We ran scalar-relativistic PBE0 on an isolated pair of neutral Fe and Rh atoms (lowest electronic state found, relative to the separate atoms) (remark: not checked against measurements) and found that its interaction energy at a separation of 2 Å is -1.618 eV.
We ran scalar-relativistic LDA on an isolated Fe⁰–Cd⁰ atom pair (lowest electronic state found, relative to the separate atoms) (remark: not checked against measurements) and found that its interaction energy at a separation of 2.2 Å is -0.262 eV, its interaction energy at a separation of 2.4 Å is -0.607 eV and its interaction energy at a separation of 2.6 Å is -0.686 eV.
When an isolated N⁰–Ga⁰ atom pair (lowest electronic state found, relative to the separate atoms) is calculated with scalar-relativistic MP2 (remark: not checked against measurements), the interaction energy at a separation of 0.9 Å is 49.01 eV, the interaction energy at a separation of 1 Å is 29.01 eV, the interaction energy at a separation of 1.1 Å is 16.26 eV, the interaction energy at a separation of 1.2 Å is 8.274 eV, the interaction energy at a separation of 1.3 Å is 3.488 eV and the interaction energy at a separation of 1.4 Å is 1.882 eV.
We ran scalar-relativistic r2SCAN on an isolated Br⁰–Pt⁰ atom pair (lowest electronic state found, relative to the separate atoms) (remark: not checked against measurements; lacks spin-orbit coupling, which matters here) and found that its interaction energy at a separation of 1.8 Å is 0.743 eV, its interaction energy at a separation of 2 Å is -2.448 eV and its interaction energy at a separation of 2.2 Å is -3.288 eV.
When an isolated Na⁰–Ru⁰ atom pair (lowest electronic state found, relative to the separate atoms) is calculated with scalar-relativistic Hartree-Fock (remark: not checked against measurements), the interaction energy at a separation of 1.8 Å is 4.060 eV, the interaction energy at a separation of 2 Å is 2.072 eV, the interaction energy at a separation of 2.2 Å is 1.045 eV and the interaction energy at a separation of 2.4 Å is 0.429 eV.
When an isolated pair of neutral F and Mn atoms (lowest electronic state found, relative to the separate atoms) is calculated with scalar-relativistic r2SCAN (remark: not checked against measurements), the interaction energy at a separation of 0.125 Å is 10961.4 eV, the interaction energy at a separation of 0.15 Å is 7948.0 eV, the interaction energy at a separation of 0.2 Å is 4525.9 eV, the interaction energy at a separation of 0.25 Å is 2805.4 eV, the interaction energy at a separation of 0.3 Å is 1868.0 eV and the interaction energy at a separation of 0.35 Å is 1309.5 eV.
We ran scalar-relativistic PBE0 on an isolated Be⁰–Na⁰ atom pair (lowest electronic state found, relative to the separate atoms) (remark: not checked against measurements) and found that its interaction energy at a separation of 0.25 Å is 708.3 eV, its interaction energy at a separation of 0.3 Å is 497.9 eV, its interaction energy at a separation of 0.35 Å is 371.8 eV, its interaction energy at a separation of 0.4 Å is 280.9 eV, its interaction energy at a separation of 0.45 Å is 211.3 eV and its interaction energy at a separation of 0.5 Å is 159.1 eV.
When an isolated Mg⁰–Sr⁰ atom pair (lowest electronic state found, relative to the separate atoms) is calculated with scalar-relativistic r2SCAN (remark: not checked against measurements), the interaction energy at a separation of 3 Å is 0.484 eV, the interaction energy at a separation of 3.25 Å is 0.118 eV, the interaction energy at a separation of 3.5 Å is -0.067 eV and the interaction energy at a separation of 3.75 Å is -0.147 eV.
When an isolated B⁰–Ta⁰ atom pair (lowest electronic state found, relative to the separate atoms) is calculated with scalar-relativistic MP2 (remark: not checked against measurements; lacks spin-orbit coupling, which matters here), the interaction energy at a separation of 1.5 Å is 0.179 eV, the interaction energy at a separation of 1.6 Å is -1.504 eV and the interaction energy at a separation of 1.8 Å is -2.471 eV.
We ran scalar-relativistic ωB97M-V on an isolated Si⁰–Nb⁰ atom pair (lowest electronic state found, relative to the separate atoms) (remark: not checked against measurements) and found that its interaction energy at a separation of 1.8 Å is 0.146 eV and its interaction energy at a separation of 2 Å is -1.860 eV.
We ran scalar-relativistic LDA on an isolated Ir⁰–Tl⁰ atom pair (lowest electronic state found, relative to the separate atoms) (remark: not checked against measurements) and found that its interaction energy at a separation of 0.45 Å is 8127.3 eV, its interaction energy at a separation of 0.5 Å is 5634.0 eV, its interaction energy at a separation of 0.6 Å is 2923.1 eV, its interaction energy at a separation of 0.7 Å is 1633.1 eV, its interaction energy at a separation of 0.8 Å is 951.8 eV and its interaction energy at a separation of 0.9 Å is 573.5 eV.
When an isolated pair of neutral He and Y atoms (lowest electronic state found, relative to the separate atoms) is calculated with scalar-relativistic LDA (remark: not checked against measurements), the interaction energy at a separation of 1.3 Å is 6.515 eV, the interaction energy at a separation of 1.4 Å is 4.221 eV, the interaction energy at a separation of 1.5 Å is 2.703 eV, the interaction energy at a separation of 1.6 Å is 1.718 eV, the interaction energy at a separation of 1.8 Å is 0.706 eV and the interaction energy at a separation of 2 Å is 0.334 eV.
We ran scalar-relativistic r2SCAN on an isolated Lu⁰–Pt⁰ atom pair (lowest electronic state found, relative to the separate atoms) (remark: not checked against measurements) and found that its interaction energy at a separation of 0.45 Å is 7341.1 eV, its interaction energy at a separation of 0.5 Å is 5161.4 eV, its interaction energy at a separation of 0.6 Å is 2610.0 eV, its interaction energy at a separation of 0.7 Å is 1412.5 eV, its interaction energy at a separation of 0.8 Å is 799.1 eV and its interaction energy at a separation of 0.9 Å is 464.0 eV.
When an isolated F⁰–Cr⁰ atom pair (lowest electronic state found, relative to the separate atoms) is calculated with scalar-relativistic MP2 (remark: not checked against measurements), the interaction energy at a separation of 0.45 Å is 652.7 eV, the interaction energy at a separation of 0.5 Å is 462.1 eV, the interaction energy at a separation of 0.6 Å is 240.3 eV, the interaction energy at a separation of 0.7 Å is 132.8 eV, the interaction energy at a separation of 0.8 Å is 77.92 eV and the interaction energy at a separation of 0.9 Å is 47.80 eV.
We ran scalar-relativistic r2SCAN on an isolated K⁰–Xe⁰ atom pair (lowest electronic state found, relative to the separate atoms) (remark: not checked against measurements) and found that its interaction energy at a separation of 1.2 Å is 97.28 eV, its interaction energy at a separation of 1.3 Å is 70.00 eV, its interaction energy at a separation of 1.4 Å is 51.51 eV, its interaction energy at a separation of 1.5 Å is 38.18 eV, its interaction energy at a separation of 1.6 Å is 28.45 eV and its interaction energy at a separation of 1.8 Å is 15.85 eV.
We ran scalar-relativistic r2SCAN on an isolated V⁰–Rb⁰ atom pair (lowest electronic state found, relative to the separate atoms) (remark: not checked against measurements; r2SCAN's free V atom has a configuration that isn't the lowest in CCSD(T)) and found that its interaction energy at a separation of 2.6 Å is -0.075 eV and its interaction energy at a separation of 2.8 Å is -0.350 eV.
When an isolated Cr⁰–Pt⁰ atom pair (lowest electronic state found, relative to the separate atoms) is calculated with scalar-relativistic LDA (remark: not checked against measurements), the interaction energy at a separation of 0.3 Å is 10319.0 eV, the interaction energy at a separation of 0.35 Å is 6863.2 eV, the interaction energy at a separation of 0.4 Å is 4665.0 eV, the interaction energy at a separation of 0.45 Å is 3266.1 eV, the interaction energy at a separation of 0.5 Å is 2352.4 eV and the interaction energy at a separation of 0.6 Å is 1284.9 eV.
We ran scalar-relativistic MP2 on an isolated C⁰–Hg⁰ atom pair (lowest electronic state found, relative to the separate atoms) (remark: not checked against measurements) and found that its interaction energy at a separation of 1.1 Å is 33.86 eV, its interaction energy at a separation of 1.2 Å is 20.86 eV, its interaction energy at a separation of 1.3 Å is 12.64 eV, its interaction energy at a separation of 1.4 Å is 7.462 eV, its interaction energy at a separation of 1.5 Å is 4.097 eV and its interaction energy at a separation of 1.6 Å is 2.085 eV.
We ran scalar-relativistic Hartree-Fock on an isolated pair of neutral Y and Ta atoms (lowest electronic state found, relative to the separate atoms) (remark: not checked against measurements) and found that its interaction energy at a separation of 0.8 Å is 588.5 eV, its interaction energy at a separation of 0.9 Å is 364.0 eV and its interaction energy at a separation of 1 Å is 228.8 eV.
We ran scalar-relativistic ωB97M-V on the isolated neutral K–K diatomic system (lowest electronic state found, relative to the separate atoms) (remark: not checked against measurements) and found that its interaction energy at a separation of 3 Å is -0.205 eV and its interaction energy at a separation of 3.25 Å is -0.429 eV.
When an isolated Be⁰–Sb⁰ atom pair (lowest electronic state found, relative to the separate atoms) is calculated with scalar-relativistic CCSD(T) (remark: not checked against measurements), the interaction energy at a separation of 1.5 Å is 6.478 eV, the interaction energy at a separation of 1.6 Å is 3.924 eV, the interaction energy at a separation of 1.8 Å is 0.964 eV, the interaction energy at a separation of 2 Å is -0.155 eV and the interaction energy at a separation of 2.2 Å is -0.528 eV.
When an isolated Kr⁰–I⁰ atom pair (lowest electronic state found, relative to the separate atoms) is calculated with scalar-relativistic CCSD(T) (remark: not checked against measurements), the interaction energy at a separation of 0.9 Å is 375.3 eV, the interaction energy at a separation of 1 Å is 248.2 eV, the interaction energy at a separation of 1.1 Å is 170.0 eV, the interaction energy at a separation of 1.2 Å is 118.3 eV, the interaction energy at a separation of 1.3 Å is 82.90 eV and the interaction energy at a separation of 1.4 Å is 58.27 eV.
We ran scalar-relativistic LDA on an isolated pair of neutral He and Sc atoms (lowest electronic state found, relative to the separate atoms) (remark: not checked against measurements) and found that its interaction energy at a separation of 3.25 Å is 0.017 eV and its interaction energy at a separation of 3.5 Å is 0.003 eV.
We ran scalar-relativistic ωB97M-V on an isolated Rb⁰–Pb⁰ atom pair (lowest electronic state found, relative to the separate atoms) (remark: not checked against measurements) and found that its interaction energy at a separation of 0.35 Å is 10322.3 eV, its interaction energy at a separation of 0.4 Å is 7130.1 eV, its interaction energy at a separation of 0.45 Å is 5016.6 eV, its interaction energy at a separation of 0.5 Å is 3580.7 eV, its interaction energy at a separation of 0.6 Å is 1959.6 eV and its interaction energy at a separation of 0.7 Å is 1156.3 eV.